First-principles data

## chalcopyrite copper indium telluride
DFT (r2SCAN) results
lowest optical phonon at the zone centre (negative if imaginary): 51.29 cm⁻¹

## LaNi5Al2 (space group I4/mmm)
DFT-PBEsol results
lowest optical phonon at the zone centre (negative if imaginary): 82.65 cm⁻¹

## B19 MoPt, sheared by +3.6% between the [010] and [001] axes
DFT (r2SCAN) results
lowest optical phonon at the zone centre (negative if imaginary): 91.82 cm⁻¹

## CsTiO6Cl (space group P312, trigonal), (0001) biaxial strain, ε = +2.4%
DFT (r2SCAN) results
lowest optical phonon at the zone centre (negative if imaginary): 60.28 cm⁻¹
mean electronic relative permittivity: 3.677
long-wavelength refractive index (mean over directions): 1.917

## ordered Mg0.8Zn0.2Se (space group I-4m2, tetragonal)
SevenNet-l3i5 (machine-learned potential) results
lowest optical phonon at the zone centre (negative if imaginary): 48.74 cm⁻¹

## CdSiF6 (space group R-3, rhombohedral), (10-10) biaxial strain, ε = -1%
DFT (r2SCAN) results
lowest optical phonon at the zone centre (negative if imaginary): 125.9 cm⁻¹

## Sc4S (space group R-3m, rhombohedral), at p = 2 GPa
MACE-MPA-0 (machine-learned potential) results
lowest optical phonon at the zone centre (negative if imaginary): 75.35 cm⁻¹

## ordered TiS1.25Te0.75 (space group P3m1, trigonal), +2.4% [11-20] uniaxial strain
rVV10 results
lowest optical phonon at the zone centre (negative if imaginary): 13.78 cm⁻¹

## NaLiO (space group F-43m, cubic)
MACE-MPA-0+D3(BJ) (machine-learned potential) results
lowest optical phonon at the zone centre (negative if imaginary): 313.7 cm⁻¹

## NbTiSi4 (space group Amm2, orthorhombic)
DFT-PBEsol results
lowest optical phonon at the zone centre (negative if imaginary): 152.1 cm⁻¹
electron-phonon coupling constant λ: 0.447
electrons' mean free path at 300 K: 5.340 nm

## AgAu (space group Pmma, orthorhombic), keeping the PdAu lattice
PET-OMAD-S (machine-learned potential) results
lowest optical phonon at the zone centre (negative if imaginary): 64.22 cm⁻¹

## Zn3V2O8 (space group P-1), at 5 GPa
DFT (r2SCAN) results
lowest optical phonon at the zone centre (negative if imaginary): 37.29 cm⁻¹

## PdAuAgCu (space group P4mm, tetragonal)
PET-OMAD-S (machine-learned potential) results
lowest optical phonon at the zone centre (negative if imaginary): 83.14 cm⁻¹

## RbKHgP (space group P63mc, hexagonal)
HISS results
lowest optical phonon at the zone centre (negative if imaginary): -85.39 cm⁻¹

## LaY3Pd4O10 (space group Pm, monoclinic), (001) biaxial strain, ε = -1.2%
DFT-PBEsol results
lowest optical phonon at the zone centre (negative if imaginary): 102.0 cm⁻¹
mean electronic relative permittivity: 7.414
long-wavelength refractive index (mean over directions): 2.723

## SrWF6 (space group P312, trigonal)
PBEsol+U results
lowest optical phonon at the zone centre (negative if imaginary): 53.26 cm⁻¹

## VCo3Al2 (space group P4/mmm, tetragonal)
DFT-PBEsol results
lowest optical phonon at the zone centre (negative if imaginary): 153.9 cm⁻¹

## CoB (space group Pnma), +1.6% biaxial strain in the (001) plane, other dimensions held
DFT (r2SCAN) results
lowest optical phonon at the zone centre (negative if imaginary): 182.2 cm⁻¹

## Ba2CN2I2 (space group C2/m, monoclinic)
vdW-DF-C09 results
lowest optical phonon at the zone centre (negative if imaginary): 54.81 cm⁻¹

## MoGe2C3 (space group P3m1, trigonal)
hybrid DFT (HSE06) results
lowest optical phonon at the zone centre (negative if imaginary): 102.1 cm⁻¹

## barium metatantalate (space group C2/m, monoclinic)
r2SCAN+D3(BJ)-ATM results
lowest optical phonon at the zone centre (negative if imaginary): 79.62 cm⁻¹
mean electronic relative permittivity: 3.671
long-wavelength refractive index (mean over directions): 1.916

## TlInS (space group Cmcm, orthorhombic)
DFT-PBEsol results
lowest optical phonon at the zone centre (negative if imaginary): 30.88 cm⁻¹

## Cs2TeF4Cl2 (space group I4/mmm, tetragonal)
DFT-PBEsol results
lowest optical phonon at the zone centre (negative if imaginary): 17.11 cm⁻¹
mean electronic relative permittivity: 2.407
long-wavelength refractive index (mean over directions): 1.552
birefringence (extraordinary less ordinary index): 0.151

## SrPdAg4 (space group P-6m2)
DFT (r2SCAN) results
lowest optical phonon at the zone centre (negative if imaginary): 57.16 cm⁻¹

## BeCdZn2S4 (space group I-42m)
DFT (r2SCAN) results
lowest optical phonon at the zone centre (negative if imaginary): 81.83 cm⁻¹

## Hf2GaSb3 (space group P-4m2, tetragonal), at p = 1.5 GPa
DFT (r2SCAN) results
lowest optical phonon at the zone centre (negative if imaginary): 78.41 cm⁻¹

## Mn2CoNi9 (space group P-3m1)
DFT-PBEsol results
lowest optical phonon at the zone centre (negative if imaginary): 128.1 cm⁻¹

## RbKCu2Se2 (space group P-3m1, trigonal)
optPBE-vdW results
lowest optical phonon at the zone centre (negative if imaginary): 55.23 cm⁻¹

## Hf3Te (space group Pm-3n)
DFT (r2SCAN) results
lowest optical phonon at the zone centre (negative if imaginary): 74.44 cm⁻¹

## PbGe5Si2 (space group Pmm2, orthorhombic)
DFT (r2SCAN) results
lowest optical phonon at the zone centre (negative if imaginary): 51.58 cm⁻¹

## ZrTaSnTe6 (space group P3m1, trigonal)
rVV10 results
lowest optical phonon at the zone centre (negative if imaginary): 16.30 cm⁻¹

## Ni7Cu (space group Fm-3m)
EAM (force field) results
lowest optical phonon at the zone centre (negative if imaginary): 138.5 cm⁻¹